Within the RPA on a second structure type (on r2SCAN's orbitals), half-Heusler ThRhSb is found to have a RPA total energy of the ZrBeSi-type polymorph relative to this structure of 167 meV/atom and an absolute value of ΔE_RPA relative to the ZrBeSi structure type of 167 meV/atom.
Sr2YTaO6 (P21/c) was studied in r²SCAN, where its bulk modulus K equals 150 GPa.
triclinic C17H17O2N (P-1, #2) was studied in r2SCAN+D4, where its bulk modulus K equals 9 GPa.
Within G0W0 with spin-orbit coupling, tetragonal Ag2GaBS4 (I-4, #82) is found to have a computed band gap Eg of 2.87 eV.
Within r²SCAN, rhombohedral LaAlH6 (R-3m, #166) is found to have a cell volume per atom of 9.7 Å³ per atom.
Sc2Se2S (C2/m) was studied in r2SCAN+rVV10, where its O2 mass uptake (step 1) equals 11.4 %.
Within HSE06, monoclinic Tl2ThTe3 (C2/m, #12) is found to have a computed band gap Eg of 1.75 eV.
LaZn3Al (I4mm) was studied in r²SCAN, where its crystallographic density Dx equals 6.10 g/cm3, its energy relative to competing phases equals 18 meV/atom, its crystal binding energy relative to isolated atoms equals 2.81 eV atom⁻¹ and its N(EF) equals 0.39 per eV per atom.
monoclinic Cu2CdSnTe2S2 (C2, #5) was studied in HSE06, where its computed minimum direct band gap equals 0.89 eV and its computed Eg^SOC equals 0.79 eV.
Within optB86b-vdW, rhombohedral Pt2Te3 (R-3m, #166) is found to have a heat of formation of -0.36 eV atom⁻¹.
Within r²SCAN, GeMoO4 (I41md) is found to have a modulus of rigidity (G) of 120 GPa and a Young's modulus (Y) of 310 GPa.
The (111) surface of CaSnSe2 (P4/mmm) was studied in r2SCAN+rVV10, where its E_surf equals 0.56 J m-2.
Within r²SCAN, ZrTi2N3 (Immm) is found to have a crystallographic density Dx of 6.06 g/cm3, an energy relative to competing phases of 58 meV/atom and a N(EF) of 0.40 per eV per atom.
Within r²SCAN, wolframite-type MgMoO4 is found to have a heat of formation of -2.48 eV atom⁻¹. In the lab, MgMoO4 (C2/m) shows a formation enthalpy of -335.5 kcal/mol (298 K).
Within r2SCAN+DMFT at 600 K with a fixed double counting, paramagnetic, cubic Cu3Ni4ZrO12 (Im-3, #204) (double counting: fixed, bands: r2scan, kelvin: 600) is found to have a DMFT-calculated electronic gap of the paramagnet of 0.0 eV, a DMFT long-time local moment along one axis in the paramagnetic state, maximum over sites of 0.39 μB and a largest instantaneous local magnetic moment along one axis from DMFT of 1.29 μB.
Within r²SCAN, orthorhombic TiSe (Pnma, #62) is found to have a crystallographic density Dx of 5.95 g/cm3, an energy relative to competing phases of 13 meV/atom and a N(EF) of 0.25 per eV per atom.